First-principles data

Crystal; Symmetry; Theory; Formation energy from the elements [eV per atom]
Sr2CrRuO6; R-3; r2SCAN+rVV10; -2.5